With r2SCAN, we obtain for Ga3AlN4 (Pm) (at 600 K) a frequency below which heat is carried (50%) of 93 cm-1 and a frequency below which heat is carried (90%) of 202 cm-1.